DFT results

crystal  space group  functional  result
RbTbSe2  R-3m  r2SCAN+rVV10  ρ 5.50 g cm⁻³; energy above the convex hull of competing phases -191 meV per atom
Sr₄CrSe₅  P2₁/m  r2SCAN+rVV10  ρ 4.58 g cm⁻³; cohesive energy of the solid 4.50 eV/atom
BiPdAuO₄  C2/c  PBE  ρ 10.14 g cm⁻³; energy above the convex hull of competing phases -25 meV per atom; cohesive energy of the solid 3.76 eV/atom; density of states at the Fermi energy 0.10 per eV per atom
WReB₄  P6̄m2  PBE  ρ 12.20 g cm⁻³; energy above the convex hull of competing phases 0 meV per atom; cohesive energy of the solid 7.26 eV/atom; density of states at the Fermi energy 0.27 per eV per atom